Calculated properties

compound & case & functional & remark & result \\
\hline
α-cristobalite SiO2(101) with 4.9 single silanols per nm² & band of the antisymmetric deformation of CH3 bonded to Ga (4 modes per cell) at the reacting site after the step Hf-O-H* + GaMe3 → Hf-O-GaMe2* + CH4 (earlier: HfCl4 binds at O-H and loses Cl as HCl, then H2O replaces the grafted group's Cl with OH, releasing HCl (three times)), 1.6 nm² cell & rev-vdW-DF2 & such values missed their lab check in r2SCAN+rVV10; the product may have lower forms & intensity-weighted average harmonic wavenumber 1405 cm-1 \\
ferroelectric orthorhombic HfO$_2$ & N-Sr pair (N$_\text{O}$–Sr$_\text{Hf}$), charge +2, at a 3-fold site of O, C1 symmetry, local vibrational mode: the 2nd highest of 2, an asymmetric O-N-O stretch & RPBE at r2SCAN's lattice & its lab check passed, but had no case like this & harmonic wavenumber 928 cm-1 \\
β-Si$_3$N$_4$(0001) covered with NH$_2$ (6.0 nm⁻²) and NH (6.0 nm⁻²) & band of the twist of NH2 bonded to Hf and Si (mixed with the rock of NH2 bonded to Hf and Si; the lower in wavenumber of 2 such; one mode per cell) at the reacting site after the step N-H* + N-Hf(NH2)3* → (N)2Hf(NH2)2* + NH3 (earlier: HfCl4 binds at N-H and loses Cl as HCl, then NH3 replaces the grafted group's Cl with NH2, releasing HCl (three times)), simulation cell of 1.5 nm² & rev-vdW-DF2 & such values missed their lab check in r2SCAN+rVV10; the product may have lower forms & harmonic wavenumber 873 cm-1 \\
clean (0001) surface of ruthenium & band of the symmetric Ru-C stretch of CH3 bonded to three Ru (one mode per cell) at the reacting site after the step SiMe3* → SiMe2* + Me* (earlier: SiMe3(NMe2) dissociates at its bond to NMe2), simulation cell of 1.0 nm² & DFT (PBEsol) & such values missed their lab check in r2SCAN+rVV10; the product may have lower forms & harmonic wavenumber 421 cm-1 \\